Simulation summary

Ba4AlGe3 (Pmm2) | r2SCAN | unscreened plasma frequency: 1.69 eV | √⟨v_F²⟩: 3.72 ×10⁵ m/s | bulk resistivity × electron mean free path: 74.2 ×10⁻¹⁶ Ω m² | smallest principal plasma frequency: 0.43 eV | largest principal plasma frequency: 2.31 eV | ρλ product along the best axis: 44.6 ×10⁻¹⁶ Ω m²